Calculated properties

ordered Hf<sub>0.25</sub>Ti<sub>0.75</sub>C (R-3m, #166) by DFT-r2SCAN -> net magnetization 0.00 μB/atom
Ba2CuO2Cl (R-3m) by DFT-r2SCAN -> high-frequency dielectric constant ε<sub>∞</sub> (r2SCAN) 3.50
nickel germanide Ni<sub>5</sub>Ge<sub>3</sub> (C2/c, #15), (33-1) face, spin-unpolarized by DFT-r2SCAN -> work function φ 4.89 eV
intermetallic GdRh<sub>2</sub>Zn (P4/mmm, #123) by DFT-r2SCAN -> G 54 GPa, elastic modulus 144 GPa
calcium ferrite-type NaTi<sub>2</sub>O<sub>4</sub> (001) surface, slab: large by learned potential, on a structure that it relaxed and DFT didn't -> hydrogen adsorption energy predicted by a machine-learning interatomic potential on a structure optimised by the potential rather than by DFT 0.541 eV
Mg2Ga2Te2S3 (P-3m1) by DFT-HSE06 -> calculated band gap 2.03 eV
silver copper aluminum oxide AgCuAl<sub>2</sub>O<sub>4</sub> (P-6m2, #187) by DFT-r2SCAN -> bulk modulus 181 GPa
radium barium tantalum oxide Ra<sub>2</sub>Ba<sub>3</sub>Ta<sub>4</sub>O<sub>15</sub> (P-3m1, #164) by DFT-r2SCAN -> calculated band gap 3.62 eV
Cu<sub>2</sub>ZnSnTe<sub>3</sub>Se (100) surface (Cm, #8) by r²SCAN+rVV10 -> surface formation energy 0.50 J/m²
C<sub>6</sub>O<sub>3</sub>N<sub>6</sub> (P6<sub>3</sub>/m, #176) by the study of doping limits (r²SCAN+rVV10, against HSE06's band edges) -> p-type doping limit above the VBM 0.99 eV, n-type doping limit below the CBM 0.62 eV
lanthanum thorium sulfide LaTh<sub>3</sub>S<sub>4</sub> (C2/m, #12) by DFT-r2SCAN -> G 41 GPa, elastic modulus 109 GPa
Cu4ScLa(20-23) (P6/mmm) by r²SCAN+rVV10 -> surface formation energy 1.47 J/m²
SiAsS (P-1) by DFT-HSE06 -> calculated smallest valence-to-conduction band separation at the same k-point 2.53 eV
perovskite ZnGeO<sub>3</sub> (Pnma, #62), Mg<sub>Ge</sub> defect by the study of a defect (r²SCAN, against HSE06's band edges, with one trapped carrier's self-interaction removed) -> defect formation energy (DFE) with E<sub>F</sub> at the center of the band gap, under defect-favoring growth conditions 1.66 eV
intermetallic CsTl<sub>3</sub>Sn (Cmcm, #63) by DFT-r2SCAN -> formation energy from the elements -0.15 eV/atom
lanthanum tin antimonide La<sub>2</sub>SnSb (R-3m, #166) by DFT-r2SCAN -> crystal density 6.07 g/cm3, E<sub>compound</sub> − E<sub>competing</sub> phases 128 meV atom⁻¹, cohesive energy of the solid 4.52 eV/atom, total DOS at the Fermi energy 0.72 per eV per atom